PBEsol ΔSCF on r2SCAN+rVV10 geometries gives a surface Ru atom (bonded to 6 Al and 4 Ru, and to 2 C of the adsorbate; 0.2 Å above the adsorbate-free surface's top heavy atom) beside intact adsorbed NiCp2 on bare RuAl(110) (coverage 1.00 per nm²) (remark: its lab check passed, but had no case like this; partly dissociated, with a bond stretched by over 18%) a Ru 3d5/2 binding energy shift relative to the substrate peak of 0.31 eV.